First-principles data

compound	case	theory	remark	result
an O vacancy with added H near the interface of amorphous ZrO2 on amorphous SiO2	0.3 Å into the amorphous ZrO2 from interface 1	HISS	one site in one model; includes a wider rearrangement of the stack; its depth differs with its charge; not checked against measurements	binding energy of H relative to a free H atom (positive if bound), charge state -1 before and after binding 3.32 eV; detachment energy of hydrogen as a free atom when the Fermi level lies at the conduction band edge of amorphous ZrO2 2.96 eV
an O vacancy with added H near the interface of amorphous Al2O3 on amorphous InGa3Zn2O8	1.2 Å into the amorphous Al2O3 from interface 1	HISS	one site in one model; the defect moves or rebonds away from this site; not checked against measurements	detachment energy of hydrogen as a free atom when the Fermi level lies at the conduction band edge of amorphous InGa3Zn2O8 2.96 eV
O dangling bond (backed by one Ge) with added H near the interface of GeO2 on Ge(001)	5.0 Å into the a-GeO2 from interface 2	r²SCAN	one site in one model; a lower structure may be missing; not checked against measurements	binding energy relative to an isolated H atom with the Fermi level at the Ge valence band maximum (positive = bound) 4.98 eV; E_b vs. free H atom (E_F at Ge midgap, positive if bound) 4.85 eV; energy gained on binding a free hydrogen atom when the Fermi level lies at the conduction band minimum of germanium 4.71 eV
regular Si-Si bond + H, near the SiO2/Si0.5Ge0.5(001) interface (Si0.5Ge0.5 relaxed)	0.7 Å deep in Si0.5Ge0.5, measured from interface 2	HISS	one site in one model; not checked against measurements	binding energy of H relative to a free H atom (positive if bound), charge state 0 before and after binding 1.22 eV; E_b vs. free H atom (E_F = E_V of Si0.5Ge0.5, positive when bound) 1.89 eV; binding energy with respect to free atomic hydrogen for a mid-gap Fermi level in Si0.5Ge0.5 (positive means favourable) 1.30 eV
B_C–H complex near the interface between SiO2 and the polar faces of 4H-SiC	6.4 Å from the SiO2/4H-SiC(0001) Si-face interface (interface 1), on the 4H-SiC side	HISS	one site in one model; not checked against measurements	binding energy of H relative to a free H atom (positive if bound), charge state 0 before and after binding 2.78 eV; binding energy of H relative to a free H atom (positive if bound), charge state -1 before and after binding -0.37 eV; binding energy of H relative to the gas-phase atom (Fermi energy at the valence-band maximum of 4H-SiC, positive if favourable) 2.60 eV; energy released on binding a free H atom with the Fermi level in the middle of the 4H-SiC band gap 1.78 eV
C_O + H near the interface of amorphous Al2O3 on amorphous InGaZn4O7	6.6 Å into the a-InGaZn4O7 from interface 1	HISS	one site in one model; includes a wider rearrangement of the stack; not checked against measurements	binding energy of H relative to a free H atom (positive if bound), charge state +3 before and after binding 3.63 eV
H at an O vacancy near the interface of SiO2 with Si-strained Si0.75Ge0.25(001)	1.8 Å into the a-SiO2 from interface 1	HSE	one site in one model; not checked against measurements	E_b vs. free H atom (E_F = E_V of Si0.75Ge0.25, positive when bound) 2.04 eV
H-decorated V_N near the interface between Al2O3 and GaN(0001)	Al2O3/GaN interface 1, gallium-polar (0001) orientation of the GaN, 1.5 Å into the GaN	HSE	one site in one model; the defect moves or rebonds away from this site; includes a wider rearrangement of the stack; not checked against measurements	binding energy of H relative to a free H atom (positive if bound), charge state +1 before and after binding 0.28 eV
P_Si + H near the Si3N4/Si(001) interface	1.2 Å deep in Si, measured from interface 1	HISS	one site in one model; not checked against measurements	binding energy of H relative to a free H atom (positive if bound), charge state +1 before and after binding 1.63 eV; binding energy of H relative to a free H atom (positive if bound), charge state 0 before and after binding 3.20 eV; binding energy relative to an isolated H atom with the Fermi level at the Si valence band maximum (positive = bound) 2.25 eV; E_b vs. free H atom (E_F at Si midgap, positive if bound) 2.22 eV; energy gained on binding a free hydrogen atom when the Fermi level lies at the conduction band minimum of silicon 2.92 eV
a Si dangling bond (backed by three Si) with added H near the interface of HfSiO4 on Si(001)	0.7 Å into the Si from interface 1, the upper (001) face of Si against HfSiO4	r²SCAN	one site in one model; a lower structure may be missing; the same calculation in HSE06 missed its lab check	binding energy of H relative to a free H atom (positive if bound), charge state 0 before and after binding 3.43 eV; binding energy relative to an isolated H atom with the Fermi level at the Si valence band maximum (positive = bound) 3.43 eV; E_b vs. free H atom (E_F at Si midgap, positive if bound) 3.43 eV; energy gained on binding a free hydrogen atom when the Fermi level lies at the conduction band minimum of silicon 3.34 eV
Si vacancy with added H near the interface of HfO2/SiO2 on Si0.75Ge0.25(001) strained to Si	3.1 Å into Si0.75Ge0.25 from interface 1 (top (001) face of Si0.75Ge0.25, in contact with SiO2)	HISS	one site in one model; a nearby site is lower; a lower state of another sort isn't counted; not checked against measurements	binding energy of H relative to a free H atom (positive if bound), charge state -1 before and after binding 3.23 eV; binding energy with respect to free atomic hydrogen for a mid-gap Fermi level in Si0.75Ge0.25 (positive means favourable) 3.45 eV
Al on Zn's site with added H near the interface of amorphous Al2O3 on ZnO(11-20)	2.3 Å deep in ZnO, measured from interface 1	HISS	one site in one model; not checked against measurements	E_b vs. free H atom (E_F = E_V of ZnO, positive when bound) 4.90 eV; binding energy with respect to free atomic hydrogen for a mid-gap Fermi level in ZnO (positive means favourable) 3.18 eV; binding energy with respect to free atomic hydrogen for a Fermi level at the ZnO conduction-band edge (positive means favourable) 1.46 eV
oxygen vacancy with H added, close to the interface between Al2O3 and Ga-terminated GaAs(001)	0.1 Å into the amorphous Al2O3 from interface 1, the upper cation-terminated (001) face of GaAs against Al2O3	HSE	one site in one model; includes a wider rearrangement of the stack; a lower structure may be missing; not checked against measurements	binding energy with respect to free atomic hydrogen for a Fermi level at the GaAs conduction-band edge (positive means favourable) 2.01 eV
near-interface Si dangling bond (three O neighbours) with an extra H, SiO2 on Si(110) model 2	3.5 Å into the a-SiO2 from interface 1	HSE	one site in one model; a lower structure may be missing; this method missed its lab check	binding energy of H relative to a free H atom (positive if bound), charge state 0 before and after binding 4.11 eV; binding energy relative to an isolated H atom with the Fermi level at the Si valence band maximum (positive = bound) 3.40 eV; E_b vs. free H atom (E_F at Si midgap, positive if bound) 3.97 eV; energy gained on binding a free hydrogen atom when the Fermi level lies at the conduction band minimum of silicon 4.11 eV
C on O's site with added H near the interface of amorphous Al2O3 on β-Ga2O3(-201)	β-Ga2O3, d = 0.8 Å from interface 1	HISS	one site in one model; includes a wider rearrangement of the stack; the passivant doesn't stay bonded at the defect; not checked against measurements	binding energy of H relative to a free H atom (positive if bound), charge state +4 before and after binding 1.49 eV; binding energy of H relative to a free H atom (positive if bound), charge state +3 before and after binding 3.54 eV; binding energy of H relative to a free H atom (positive if bound), charge state +2 before and after binding 2.58 eV
Pt on Si's site with added H near the interface of Si4O5N2 on Si(001)	3.4 Å into the Si from interface 1	r²SCAN	one site in one model; not checked against measurements	binding energy of H relative to a free H atom (positive if bound), charge state +1 before and after binding 2.43 eV; binding energy of H relative to a free H atom (positive if bound), charge state 0 before and after binding 2.29 eV; binding energy of H relative to a free H atom (positive if bound), charge state -1 before and after binding 2.50 eV; binding energy of H relative to a free H atom (positive if bound), charge state -2 before and after binding 2.45 eV; binding energy relative to an isolated H atom with the Fermi level at the Si valence band maximum (positive = bound) 2.37 eV; E_b vs. free H atom (E_F at Si midgap, positive if bound) 2.29 eV
gallium dangling bond back-bonded to three N atoms with an H atom added, near the interface of Si3N4 on the polar faces of GaN	Si3N4/GaN interface 1, gallium-polar (0001) orientation of the GaN, 0.6 Å into the GaN	HISS	one site in one model; a lower structure may be missing; the passivant doesn't stay bonded at the defect; the defect moves or rebonds away from this site; not checked against measurements	binding energy with respect to free atomic hydrogen for a Fermi level at the GaN conduction-band edge (positive means favourable) 3.72 eV
H-decorated V_N near the interface between SiO2 and GaN(1-100)	0.5 Å deep in GaN, measured from interface 1	HISS	one site in one model; includes a wider rearrangement of the stack; not checked against measurements	binding energy of H relative to a free H atom (positive if bound), charge state -2 before and after binding 2.85 eV; binding energy with respect to free atomic hydrogen for a Fermi level at the GaN conduction-band edge (positive means favourable) 2.26 eV
gallium dangling bond back-bonded to three N atoms with an H atom added, near the interface of Si3N4 on the polar faces of Al0.25Ga0.75N	Al0.25Ga0.75N side of interface 1 with Si3N4 (Al0.25Ga0.75N(0001), metal polarity), distance 0.6 Å	HISS	one site in one model; a lower structure may be missing; not checked against measurements	binding energy with respect to free atomic hydrogen for a mid-gap Fermi level in Al0.25Ga0.75N (positive means favourable) 2.50 eV
V_P-H complex near the interface of Al2O3 on In-terminated InP(001)	2.0 Å deep in InP, from interface 1 at its cation-terminated top (001) face bordering Al2O3	r²SCAN	one site in one model; includes a wider rearrangement of the stack; the passivant doesn't stay bonded at the defect; its depth differs with its charge; not checked against measurements	E_b vs. free H atom (E_F = E_V of InP, positive when bound) 2.51 eV
H-decorated V_N near the interface between HfO2 and GaN(0001)	HfO2/GaN interface 1, gallium-polar (0001) orientation of the GaN, 1.5 Å into the GaN	HISS	one site in one model; the defect moves or rebonds away from this site; includes a wider rearrangement of the stack; the passivant doesn't stay bonded at the defect; its depth differs with its charge; not checked against measurements	binding energy of H relative to a free H atom (positive if bound), charge state +3 before and after binding 1.99 eV; binding energy of H relative to a free H atom (positive if bound), charge state +2 before and after binding 2.54 eV; E_b vs. free H atom (E_F = E_V of GaN, positive when bound) 5.53 eV; binding energy with respect to free atomic hydrogen for a mid-gap Fermi level in GaN (positive means favourable) 3.39 eV
N on O's site with added H near the interface of amorphous SiO2 on amorphous InGaZnO4	3.0 Å into the amorphous InGaZnO4 from interface 1	HISS	one site in one model; includes a wider rearrangement of the stack; an unsure charge correction; its depth differs with its charge; not checked against measurements	binding energy of H relative to a free H atom (positive if bound), charge state +4 before and after binding 3.09 eV
O-deficient site (V_O) with added H close to the a-ZrO2/a-Al2O3 interface	5.2 Å into the a-Al2O3 from interface 1	HSE	one site in one model; a nearby site is lower; a lower state of another sort isn't counted; a lower structure may be missing; the passivant doesn't stay bonded at the defect; not checked against measurements	binding energy of H relative to a free H atom (positive if bound), charge state +2 before and after binding 2.10 eV
O-deficient site (V_O) with added H close to the a-Al2O3/a-SiO2 interface	2.1 Å into the a-Al2O3 from interface 1	HISS	one site in one model; the defect moves or rebonds away from this site; includes a wider rearrangement of the stack; not checked against measurements	detachment energy of hydrogen as a free atom when the Fermi level lies at the conduction band edge of amorphous Al2O3 4.50 eV
O-deficient site (V_O) with added H close to the a-HfO2/a-Al2O3 interface	0.9 Å into the a-HfO2 from interface 1	r²SCAN	one site in one model; the defect moves or rebonds away from this site; a lower structure may be missing; the passivant doesn't stay bonded at the defect; includes a wider rearrangement of the stack; not checked against measurements	binding energy of H relative to a free H atom (positive if bound), charge state +2 before and after binding 0.40 eV; binding energy of H relative to a free H atom (positive if bound), Fermi level at the VBM of amorphous HfO2 4.58 eV; E_b(H) at E_F = midgap of a-HfO2 (vs. free H atom, E_b > 0 means bound) 2.36 eV
dangling bond on twofold Hf-coordinated O with H added near the interface between amorphous HfO2 and a MoS2 monolayer	1.2 Å into the a-HfO2 from interface 1	HISS	one site in one model; a lower structure may be missing; not checked against measurements	binding energy of H relative to a free H atom (positive if bound), charge state 0 before and after binding 5.31 eV; ΔE_b (positive if bound) vs. a free H atom, E_F = E_v of monolayer MoS2 4.71 eV; atomic H binding energy (positive if bound), E_F at mid-gap of single-layer MoS2 4.43 eV; E_b (>0 bound, free H atom reference) with E_F at the CBM of ML MoS2 3.36 eV
Si on Ga's site with added H near the interface of pseudomorphic Al0.25Ga0.75N on GaN(0001)	4.2 Å into the Al0.25Ga0.75N from interface 1, the Ga face, (0001), of GaN against Al0.25Ga0.75N	HISS	one site in one model; not checked against measurements	binding energy with respect to free atomic hydrogen for a Fermi level at the GaN conduction-band edge (positive means favourable) 1.50 eV
oxygen vacancy with an added hydrogen atom near the interface of monoclinic HfO2(001) deposited on amorphous SiO2	d = 0.8 Å from interface 2 into m-HfO2	r²SCAN	one site in one model; not checked against measurements	binding energy of H relative to a free H atom (positive if bound), charge state 0 before and after binding 3.21 eV
O-deficient site (V_O) with added H close to the a-La2O3/a-SiO2 interface	6.0 Å into the a-SiO2 from interface 1	HISS	one site in one model; the passivant doesn't stay bonded at the defect; includes a wider rearrangement of the stack; its depth differs with its charge; not checked against measurements	binding energy of H relative to a free H atom (positive if bound), Fermi level at the VBM of amorphous La2O3 7.64 eV
an O vacancy with added H near the interface of amorphous HfO2 on amorphous In3GaZn2O8	0.1 Å into the amorphous HfO2 from interface 1	HSE	one site in one model; the defect moves or rebonds away from this site; a lower structure may be missing; the passivant doesn't stay bonded at the defect; includes a wider rearrangement of the stack; not checked against measurements	binding energy of H relative to a free H atom (positive if bound), charge state +2 before and after binding 1.80 eV; detachment energy of hydrogen as a free atom when the Fermi level lies at the conduction band edge of amorphous In3GaZn2O8 2.92 eV
Fe_Ga + H near the interface of amorphous HfO2 on amorphous InGaZnO4	2.9 Å into the a-InGaZnO4 from interface 1	r²SCAN	one site in one model; not checked against measurements	binding energy of H relative to a free H atom (positive if bound), charge state +1 before and after binding 3.73 eV; binding energy of H relative to a free H atom (positive if bound), charge state 0 before and after binding 2.67 eV; binding energy of H relative to a free H atom (positive if bound), Fermi level at the VBM of amorphous InGaZnO4 4.29 eV; E_b(H) at E_F = midgap of a-InGaZnO4 (vs. free H atom, E_b > 0 means bound) 3.73 eV; detachment energy of hydrogen as a free atom when the Fermi level lies at the conduction band edge of amorphous InGaZnO4 3.27 eV
O vacancy complexed with added hydrogen near the interface of a HfO2 film with its Ge(001) substrate	0.4 Å into the amorphous HfO2 from interface 1, the upper (001) face of germanium against HfO2	r²SCAN	one site in one model; a nearby site is lower; a lower state of another sort isn't counted; includes a wider rearrangement of the stack; a lower structure may be missing; a broken-symmetry spin state; not checked against measurements	binding energy of H relative to a free H atom (positive if bound), charge state +2 before and after binding 3.82 eV